According to r2SCAN, an O atom (bonded to 2 In and 1 Ga; 2.82 Å from the defect) at interstitial H (charge -1; as H on metal; nearest metals Ga at 1.6 Å, Zn at 2.9 Å, Ga at 3.2 Å, In at 3.2 Å and Ga at 3.3 Å) in amorphous InGaZnO4 (remark: not checked against measurements; a learned potential made the glass; usually not the lowest form at this charge; without the cell's charged background, about 0.2 eV higher per unit of positive charge; with the core hole its sign may differ) has an initial-state O 1s binding energy relative to the average for oxygen in the defect-free film of -0.61 eV and an initial-state chemical shift of the O 1s XPS binding energy from the same atom's defect-free value of -0.12 eV. At the rev-vdW-DF2//r²SCAN+rVV10 level, the etch step (*Si)Ge(OH)3 + HF(g) + H2O(g) → *SiH + GeF(OH)3(g) + H2O(g) (HF breaking the last Ge-Si back bond, with H2O as the proton's relay) on H-terminated Si(111) with one H per top-layer Si atom (1.15 nm² cell) (remark: not checked against measurements) shows a joint adsorption energy of both molecules prior to reaction, with negative values for bound states of -1.12 eV, a ΔE (separated reactants → separated products) of 0.06 eV, a reaction energy to the adsorbed products, referenced to the separated reactants, excluding desorption of -0.65 eV and a desorption energy of the two gaseous products together of 0.71 eV. According to r²SCAN+rVV10, a surface O atom (bonded to Si, and to Al of the adsorbate; 0.3 Å below the adsorbate-free surface's top heavy atom) beside the adsorbed product of the step O-AlMe2* + NH3 → O-AlMe(NH2)* + CH4 (earlier: AlMe3 monomer binds at O-H and loses Me as CH4) on α-cristobalite SiO₂(101) slab with single (Q3) silanols at a coverage of 4.9 nm⁻² (coverage 0.61 per nm²) (remark: the product may have lower forms) has an O-Si bond distance of 1.59 Å and a bond length between surface O and adsorbate Al of 1.73 Å. At the r2SCAN level, a Zn atom (bonded to 4 O; 2.41 Å from the defect) at interstitial H (charge +1; as a hydroxyl; nearest metals Zn at 2.1 Å, Zn at 2.4 Å, In at 2.6 Å, In at 2.7 Å and Zn at 2.7 Å) in In-Zn-O in the amorphous phase (In:Zn at. ratio 1:3) (remark: not checked against measurements; a learned potential made the glass; includes a lasting rearrangement of the glass; without the cell's charged background, about 0.2 eV higher per unit of positive charge; with the core hole its sign may differ) shows an initial-state Zn 1s binding energy relative to the average for zinc in the defect-free film of 0.17 eV and an initial-state chemical shift of the Zn 1s XPS binding energy from the same atom's defect-free value of 0.32 eV. At the HSE06 level, HfNiGa in P6̄2m (r2SCAN structure) shows a ballistic conductance per unit area across the (0001) plane of 0.578 ×10¹⁵ S/m², a ballistic conductance per unit area across the (101̄0) plane of 0.0647 ×10¹⁵ S/m², a ballistic conductance per unit area across the (112̄0) plane of 0.0642 ×10¹⁵ S/m² and a ballistic conductance per unit area across the (101̄1) plane of 0.501 ×10¹⁵ S/m². According to optB88-vdW//rev-vdW-DF2, the decomposition of CH₃CH₂OH* to CH₃CH₂O* + H* over Ru(0001) in the presence of coadsorbed cyclopentadienyl (Cp) at 1.9 nm⁻² (1.59 nm² cell) (remark: the same calculation in rev-vdW-DF2 missed its lab check on clean surfaces' barriers; any barrier to entering the layer is left out) has an ETS relative to the gas-phase reactant of -0.18 eV. According to r²SCAN+rVV10, TiO₂ (anatase, 8 f.u. cell, 1 Sn in place of Ti) ((001) film at +2% biaxial strain, space group P2) (remark: not checked against measurements) has an E(strained) − E(stress-free) of 25.6 meV per formula unit and an average in-plane normal stress (positive in tension) of 5.8 GPa. At the rev-vdW-DF2 level, Mo(C6H6) adsorbed on Mo(110) precovered with 10.7 O per nm² (1.12 nm² cell) (remark: the layer has a lower arrangement that the search missed) shows a minimum Mo-Mo bond length between adsorbate and surface of 2.55 Å, a length of the longest Mo-C bond within the adsorbed species of 2.39 Å and a largest C-C bond length inside the adsorbate of 1.43 Å. According to rev-vdW-DF2, the reaction SiBr* + H* → HBr* + Si* on Si-terminated tetragonal MoSi₂(112) (remark: this method missed its lab check; the surface itself rearranges) has a transition-state energy relative to the separately adsorbed reactants of 1.33 eV. According to RPBE-D3//r²SCAN+rVV10, Hf(NEt2)4 adsorbed on hydroxylated monoclinic HfO2(-111), with 2.3 terminal OH and 2.3 bridging OH per nm² (coverage 0.57 per nm², intact) (remark: not checked against measurements; at best metastable, as a reacted form is lower in r2SCAN+rVV10) has an Ead (negative values indicate attraction to the surface) of -1.41 eV. At the HSE06 level, the point defect P_N in β-silicon nitride (in its lowest form at each charge) (remark: its two charges lie on unlike sites or axes; not checked against measurements) shows a Fermi level above EV at which the stable charge state changes between +2 and 0, for a hydrostatic volume change of -1.5% of 1.585 eV, a Fermi level above EV at which the stable charge state changes between +2 and 0, for a hydrostatic volume change of +1.5% of 1.623 eV, a (+2/0) charge transition level above the VBM at -2% biaxial strain in the (001) plane of 1.269 eV, a (+2/0) charge transition level above the VBM at +2% biaxial strain in the (001) plane of 1.965 eV, an ε(+2/0) − E_VBM for the lowest-energy orientation under [100] uniaxial stress at -1% strain of 1.484 eV and an ε(+2/0) − E_VBM for the lowest-energy orientation under [100] uniaxial stress at +1% strain of 1.597 eV. At the ωB97X-D3(BJ) level, gaseous ZrCl3⁺ (singlet, cation of: zirconium trichloride) shows a Zr partial atomic charge (Hirshfeld) of 1.05 e and a Hirshfeld charge on each Cl atom of -0.02 e.